Simulation summary

At the GGA-PBE level, a free-standing 2D crystal of BiSb3SeS3Te2 shows a mean distance to the nearest neighbour of 2.721 Å, a height between the outermost atoms of 7.278 Å, a lattice constant a of 4.091 Å, a lattice constant b of 7.194 Å, a mean distance from Se to its 3 nearest neighbours of 2.866 Å and a mean distance from S to its 3 nearest neighbours of 2.735 Å.

At the r²SCAN level, the (10-10) KSnAs surface (P63mc) (film 3.6 angstroms in thickness) shows a mean distance to the nearest neighbour of 2.796 Å, a distance between the film's outermost nuclei of 4.090 Å and a shortest distance between two atoms of 2.605 Å.

At the PBE+D3(BJ) level, a free-standing 2D crystal of TaPtAs2Br2 (Pm) (1L) shows a mean distance to the nearest neighbour of 2.592 Å, a height between the outermost atoms of 4.366 Å, a lattice constant a of 3.466 Å and a lattice constant b of 5.797 Å.

At the GGA-PBE level, the (11-20) surface of ZrTiGe2 (P-6m2) (4.0 Å film) shows a mean distance to the nearest neighbour of 2.636 Å, a distance between the film's outermost nuclei of 2.697 Å and a shortest distance between two atoms of 2.608 Å.